ZrHgCu$_{2}$S$_{2}$Te$_{2}$ in C2 (-1.5% uniaxial strain along [001]) was studied in DFT (PBEsol), where its volume equals 24.6 Å³ per atom.